First-principles data

formula & system & theory & remark & result \\
\hline
S at the bcc W Σ5 (210)[001] symmetric tilt GB & one segregated atom for every 0.90 nm² of boundary & DFT (r2SCAN) & not checked against measurements & FS segregation energy with the solute in its most stable site on either fracture surface, substitutional site in bulk W as zero (negative = bound) -6.27 eV \\
titanium segregated at the W(001)∥TiN(001) coincidence interface & one solute atom per 0.80 nm², with TiN strained -0.2% and -0.2% to fit a 8:9 surface-cell match at 45° rotation & DFT (r2SCAN) & not checked against measurements; an idealized interface, with no sites tried inside the TiN & E_seg,FS (solute, bulk W substitutional site to TiN fracture surface, negative if bound) 3.04 eV \\